r2SCAN molecular dynamics run on clean TiN(100) surface, recoil ejection of N from the surface, kick 50° from the outward normal at a random open azimuth to the N atom, which has 5 N-Ti bonds to the surface and is outermost, 0.71 nm² cell at 0 K, one trajectory after a recoil of 12.61 eV finished: height of the N atom above its initial position at 68.26 fs = 3.52 Å